Computed values

ordered MnHg$_{0.5}$Cd$_{0.5}$ [Fm$\bar{3}$m, no. 225] / RPBE / density of states within about 0.2 eV of the Fermi energy: 0.550 states/eV per atom / avg. Fermi velocity v$_{F}$: 4.265 10⁵ m/s / highest spin moment of any atom: 3.701 μB
NiAg3 [Pm-3m] / GGA-PBE (remark: doubtful) / density of states within about 0.2 eV of the Fermi energy: 0.599 states/eV per atom
CdSiN$_{2}$ [P$\bar{6}$m2, no. 187], on the lattice of ZnSiN2 / PBE+D3(BJ) / density of states within about 0.2 eV of the Fermi energy: 0.348 states/eV per atom / avg. Fermi velocity v$_{F}$: 5.510 10⁵ m/s
CuSb$_{2}$GaTe$_{5}$ [P3m1, no. 156] / PBE+D3(BJ) / density of states within about 0.2 eV of the Fermi energy: 0.290 states/eV per atom
ordered CdS$_{0.5}$Te$_{0.5}$ [R$\bar{3}$m, no. 166] / SCAN / density of states within about 0.2 eV of the Fermi energy: 0.216 states/eV per atom / avg. Fermi velocity v$_{F}$: 5.230 10⁵ m/s
SrCdAlSi$_{2}$ [P3m1, no. 156] / GGA-PBE / density of states within about 0.2 eV of the Fermi energy: 0.408 states/eV per atom
ZrCoSi$_{4}$ [Amm2, no. 38] / GGA-PBE / density of states within about 0.2 eV of the Fermi energy: 0.543 states/eV per atom
L12 MnPt$_{3}$ [Pm$\bar{3}$m, no. 221], at 6 GPa / r²SCAN / density of states within about 0.2 eV of the Fermi energy: 0.688 states/eV per atom / avg. Fermi velocity v$_{F}$: 4.878 10⁵ m/s / electron spin polarization in an energy window around E$_{F}$: 22.34 % / highest spin moment of any atom: 4.014 μB [lab value: MnPt3 (Pm-3m) at ambient pressure: ordered moment = 3.72 μB (for Mn, Mn site, incompletely ordered alloy, polarized neutron diffraction)]